DFT results

With HSE, we obtain for PbZn2O3 [Immm, no. 71] (at p = 5 GPa) a cell volume per atom of 12.2 Å³ per atom.

With PET-OMat-S (machine-learned potential), we obtain for ReRh5Ni2 [I4/mmm, no. 139] a lowest optical-branch frequency at the BZ center (negative for an imaginary mode) of 109.0 cm^-1.